Computed values

Formula, Symmetry, System, Theory, Remark, Result
Cu₂HfVO₄, P4/mmm, -, revPBE, -, DOS within ~0.2 eV of EF 0.323 states/eV per atom; spin polarisation near the Fermi level 29.55 %; maximum atom-resolved spin moment 2.074 μB
GeSiO4, P-6m2, -, r²SCAN, -, electron effective mass m* 0.54 m0
Sc₂GeSiO₇, Cm, P = 8 GPa, PBE, -, "lowest optical-branch frequency at the BZ center (negative for an imaginary mode) 111.3 1/cm; average high-frequency dielectric constant 3.704; n_avg (long-wavelength limit, mean over directions) 1.924"
La2Ni7, R-3m, +1% biaxial strain in the (0001) plane, PET-MAD-S 1.6 (machine-learned potential), -, energy relative to the unstrained structure 1.945 meV per atom; direction-averaged in-plane stress σip (positive for tension) 2.111 GPa
ZnSn₃O₄, P4mm, P = 1 GPa, rev-vdW-DF2, doubtful, electron effective mass m* 0.53 m0
LaAgO2, R-3m, "+2% uniaxial strain along [0001], other dimensions held", PBEsol, -, energy relative to the unstrained structure 4.268 meV per atom; axial stress under uniaxial loading (tensile positive) 3.778 GPa
Pt₂SSe₃, -, "nanosheet, in-plane strain: +1%, biaxial", PBEsol, -, "energy relative to the unstrained structure 2.203 meV per atom; average in-plane stress σ2D (+ tensile, − compressive) 0.952 N/m"
AuTlTe₂, I4̄m2, -2.25% biaxial strain parallel to (001), PBEsol, without LO-TO splitting, top zone-centre optical mode 139 1/cm
Bi2Se, P-3m1, +2.4% uniaxial strain along [11-20], PBE+D3(BJ), -, average transverse strain -0.827 %
Fe₃Co₄Ni₂Si₃, P3̄m1, +2% biaxial strain parallel to (0001), r2SCAN+rVV10, -, DOS within ~0.4 eV of EF 0.449 states/eV per atom; spin polarisation near the Fermi level -31.78 %; maximum atom-resolved spin moment 3.113 μB
InGaAl₂Sb₄, Amm2, -, TPSS, -, V/N 31.2 Å³/atom
La₂MnCoSi₂, P4̄m2, -, PW91, -, calculated electronic band gap 0.00 eV
NbWS₄, P6̄m2, +4.5% biaxial strain parallel to (0001), vdW-DF2, -, V/N 22.5 Å³/atom
Sr₃Nb₂VO₉, P3̄m1, -, PBE+U, -, "calculated Eg sampled on the k-grid (possibly larger than the full-zone gap, set to 0 when less than 0.1 eV) 0.22 eV"
Hf₂Ti₂Si₃Ge, Pm, -, PBE, -, calculated electronic band gap 0.00 eV
CuCdInO₃, P3m1, -, r²SCAN, -, DOS within ~0.2 eV of EF 0.361 states/eV per atom
KScPb₂S₆, Amm2, -, PBEsol, -, V/N 29.8 Å³/atom
HfSn₃S₃Se₅, Pm, -, PBE+D3(BJ), -, V/N 24.4 Å³/atom
GaGe₂SbTe₅, P3m1, -, vdW-DF2, -, DOS within ~0.2 eV of EF 0.271 states/eV per atom
Bi₂TiAlO₆, I4/m, P = 6 GPa, LDA, doubtful, DOS within ~0.2 eV of EF 0.327 states/eV per atom
caesium auride (CsAu), Pm3̄m, -0.75% [111] uniaxial strain, optB88-vdW, -, hole effective mass mh* harmonically averaged over directions 0.165 m0; energy relative to the unstrained structure 0.233 meV per atom; axial stress under uniaxial loading (tensile positive) -0.281 GPa
Cd₄SSeTe₂, P3m1, -, MACE-MPA-0 (machine-learned potential), -, V/N 32.5 Å³/atom
Pb₂CoMgO₄, P4/mmm, -, rVV10, -, net spin moment 0.07 Bohr magnetons per atom
NbWAl₁₀, P312, +3% biaxial strain parallel to (0001), PBE, -, V/N 16.6 Å³/atom